First-principles data

Within DFT (PBEsol), cubic SrPbFeNbO6 [#216] (remark: not the ground state; doubtful: two programs disagree under PBEsol) is found to have a volume of 12.5 Å³ per atom. Lu2InSn3O6 [C2/m] was studied in DFT (PBEsol), where its elastic Debye temperature equals 319.9 K. Within HSE06 hybrid DFT, trigonal TiPtTe4 [#164] is found to have a calculated band gap of 0.00 eV. Within DFT-LDA, rhombohedral CoI3 [#148] is found to have a calculated smallest direct gap of 0.640 eV. hexagonal BaMg3 [#194] (on the lattice of CaMg3) was studied in r2SCAN meta-GGA, where its mean distance to the nearest neighbour equals 3.207 Å and its mean distance from the Ba site to its 12 nearest neighbours equals 3.410 Å. Within DFT-LDA, tetragonal CaLa2AlO [#123] is found to have a volume of 23.0 Å³ per atom. orthorhombic ScLiGaAl [#47] was studied in HSE06 hybrid DFT, where its lowest optical phonon at the zone centre (negative if imaginary) equals 140.6 cm⁻¹. Experimentally, unstrained GeBi2Te4 (trigonal, R-3m) has a band gap of 0.19 eV. GeBi2Te4 [R-3m] (-0.75% uniaxial strain along [1-100]) was studied in optB86b-vdW, where its calculated smallest direct gap equals 0.671 eV. Within r2SCAN meta-GGA, tetragonal YScSbAsO8 [#119] is found to have a highest zone-centre vibration of the computed cell of 900.8 cm⁻¹ and an energy of mixing from YScAs2O8 and YScSb2O8 in the I-4m2 structure of -10.13 meV/atom. Within PBEsol+SOC, cubic MnAu2Ga [#225] is found to have a net moment of 0.99 μB per atom. Within DFT (PBEsol), cubic aluminum vanadate (AlVO4) [#216] (at 6 GPa) (remark: without LO-TO splitting) is found to have a top optical phonon of 1118 cm⁻¹. Within DD-PBE0, trigonal IrSF [#156] (at 6 GPa) is found to have a calculated band gap of 1.77 eV. Within DFT (PBEsol), tetragonal ZrNi6Al [#123] is found to have an elastic constant C33 of 264.5 GPa, an elastic constant C44 of 126.5 GPa, a Poisson's ratio (Hill average) of 0.304, a longitudinal speed of sound in a polycrystal of 6.174 km/s, a transverse speed of sound in a polycrystal of 3.275 km/s and an elastic Debye temperature of 479.3 K. Within DFT (PBEsol), triclinic MgBi4O8 [#2] is found to have an energy of formation of -1.34 eV per atom. Within r2SCAN meta-GGA, orthorhombic GaAl3P2As2 [#25] (at 1.5 GPa) (remark: without LO-TO splitting) is found to have a top optical phonon of 456 cm⁻¹. MnRu2Bi [Fm-3m] (on the lattice of MnRu2Sb) was studied in DFT-LDA, where its density of states within about 0.2 eV of the Fermi level equals 0.698 states/eV per atom, its mean Fermi velocity equals 2.757 10⁵ m/s, its spin polarisation near the Fermi level equals 94.15 % and its largest spin moment on one atom equals 3.269 μB. Within r2SCAN meta-GGA, monoclinic InGa3S2Se4 [#8] is found to have a mean electron mass of 0.26 electron masses. Within HSE06 hybrid DFT, monoclinic Hf5Se [#12] is found to have a density of states within about 0.2 eV of the Fermi level of 0.737 states/eV per atom. tetragonal La2YSnN [#123] was studied in DFT (PBEsol), where its volume equals 24.3 Å³ per atom. orthorhombic SrPbHf2O6 [#44] (+1% uniaxial strain along [001]) was studied in r2SCANh, where its calculated smallest direct gap equals 4.846 eV. Au4S4IBr3 [P1] was studied in PET-MAD-S 1.6+D3(BJ) (machine-learned potential), where its shear modulus (Hill average) equals 12.20 GPa, its Young's modulus (Hill average) equals 31.08 GPa, its highest zone-centre vibration of the computed cell equals 415.3 cm⁻¹, its energy of mixing from AuSBr and AuSI in the P-1 structure equals 0.338 meV/atom, its Poisson's ratio (Hill average) equals 0.274 and its longitudinal speed of sound in a polycrystal equals 2.417 km/s. Experiment gives unstrained Ti0.75Zr0.25 (alloy, α (hcp), P63/mmc) a band gap of 0 eV (a metal, no gap). Within DFT (PBEsol), Ti3Zr [Cmmm] (on the lattice of Sc3Zr) is found to have a calculated band gap of 0.00 eV. rhombohedral ZnGeSe3 [#148] was studied in HSE06+D3(BJ), where its calculated band gap equals 0.63 eV. Within DFT (PBEsol), tetragonal RhAgCu4 [#123] is found to have a resistivity times mean free path, ρλ (in the basal plane) of 7.363 10⁻¹⁶ Ω m², a resistivity times mean free path, ρλ (along c) of 14.01 10⁻¹⁶ Ω m², a Poisson's ratio (Hill average) of 0.374, a longitudinal speed of sound in a polycrystal of 4.775 km/s, a transverse speed of sound in a polycrystal of 2.141 km/s and an elastic Debye temperature of 308.6 K.